First-principles data

LAK on r²SCAN geometries run on amorphous In2O3, O atom (bonded to 4 In; 2.89 Å from the defect) at interstitial H (charge -1; as H on metal; nearest metals In at 1.9 Å, In at 2.8 Å, In at 2.8 Å, In at 3.1 Å and In at 3.5 Å) (remark: such values missed their lab check; a learned potential made the glass; usually not the lowest form at this charge) finished: ¹⁷O QCC (C_Q) = -1.30 MHz
rev-vdW-DF2 on r²SCAN+rVV10 geometries run on vitreous SnO₂, reaction Sn-O + CH3OH → Sn-OCH3 + H-O of one molecule with one Sn-O bond, lowest obtained in a survey of bonds of the same type (remark: the same calculation in r2SCAN+rVV10 missed its lab check on reaction energies; a learned potential made the glass; the search is unsure in glasses with a metal) finished: reaction energy relative to the gas-phase molecule and the pristine glass (negative = exothermic) = 0.65 eV
rev-vdW-DF2 run on (111) face of bare copper, ordered monolayer of the carboxylic acid C8H8O2 (R-COOH → RCOO* + ½ H2, R = benzyl), 1-molecule cell, 3.64 molecules/nm² (remark: this kind of calculation missed its lab check) finished: monolayer thickness d between the uppermost atoms of the uncoated substrate and of the molecules, neglecting H = 6.7 angstrom
DD-PBE0 on HSE06 geometries run on alpha-quartz silicon(IV) oxide (space group No. 154), substitutional tin impurity at the silicon site complexed with a substitutional tin impurity at the silicon site, charge -1, spin 1/2, about C1 symmetry, nucleus: Sn with 4 O at 1.93 to 1.97 Å, part of the defect, 1.97 Å from the atom with the most spin (remark: a lower, rearranged state exists; the isotropic part lacks core polarization) finished: a_iso(¹¹⁹Sn) = -1912 MHz, anisotropic ¹¹⁹Sn hyperfine coupling constant b (A∥ = a + 2b) = -70.8 MHz
detailed balance with unit sticking on r²SCAN+rVV10//rev-vdW-DF2 run on SiCl₂(ads) on Rh(100) (remark: the same calculation in rev-vdW-DF2 missed its lab check on binding energies; some starts fell apart, so it may be short-lived) finished: log10 k_des (s⁻¹) at 200 °C = -27.0, log10 k_des (s⁻¹) at 300 °C = -19.4, log10 k_des (s⁻¹) at 400 °C = -14.1
r²SCAN+rVV10 run on a shorted capacitor of wurtzite Zn0.67Mg0.33O (0001) between Mo-ended MoN(0001) electrodes, 8 cation planes thick, ordered alloy with zigzag chains of the rarer cation, NiAs-type MoN strained to fit the film, single domain, planes counted from the interface that the polarization points away from (remark: not checked against measurements; an interface reacted) finished: layer-resolved out-of-plane cation–anion polar shift (cation layer 7) = 0.54 angstrom, layer-resolved out-of-plane cation–anion polar shift (cation layer 8) = 0.48 angstrom
PBEsol ΔSCF on r²SCAN+rVV10 geometries run on pristine rutile TiO₂(110), Ti atom (in Cl3Ti; bonded to 3 Cl, and to 3 O of the surface) of the adsorbed product of the step TiCl4 → TiCl3* + Cl*, adsorption density 0.87 nm⁻² (remark: its lab check passed, but had no case like this; its calibration, in a metal, may not carry over; the product may have lower forms; less sure for a transition metal in a compound) finished: Ti 2p3/2 binding energy (referenced to the vacuum level of the adsorbate-free surface, calibrated to one measured line) = 463.11 eV
PBEsol ΔSCF on r²SCAN+rVV10 geometries run on AlN(0001) with 75% F coverage relative to the top-layer Al sites, surface Al atom (bonded to F and 3 N; 1.7 Å below the adsorbate-free surface's top heavy atom; one of 2 alike) beside intact adsorbed SiCl4, adsorption density 1.00 nm⁻² (remark: its lab check passed, but had no case like this; the slab has an unscreened polarization field; the slab's own field lowers the top's lines by roughly 0.55 eV against the substrate's; its calibration, in a metal, may not carry over; at best metastable, as a reacted form is lower; a bond of the surface opens) finished: Al 2p3/2 binding energy (referenced to the vacuum level of the adsorbate-free surface, calibrated to one measured line) = 79.40 eV